beta-SiC, Fe substitutional on Si (FeSi), 3C polytype, charge +1, spin 1/2, about D2d symmetry, nucleus: Si with 4 C at 1.88 to 1.89 Å, 4.36 Å from the atom with the most spin, mean of 2 alike by r2SCAN on HSE06 geometries (remark: the ground state is unsure; may be spin-contaminated; the isotropic part lacks core polarization) => isotropic hyperfine interaction with the ²⁹Si nucleus -0.91 MHz, axial component b of the ²⁹Si hyperfine tensor (A∥ = a + 2b) -0.24 MHz
Si, Co interstitial (Co_i), charge 0, spin 1/2, about D3d symmetry, nucleus: Si with 4 Si at 2.35 to 2.36 Å, 3.55 Å from the atom with the most spin, mean of 6 alike by PBEsol on HSE06 geometries (remark: not HSE06's ground state; another electronic state than HSE06's; not a gapped ground state in this method; the isotropic part lacks core polarization) => isotropic hyperfine interaction with the ²⁹Si nucleus 5.05 MHz, axial component b of the ²⁹Si hyperfine tensor (A∥ = a + 2b) -0.23 MHz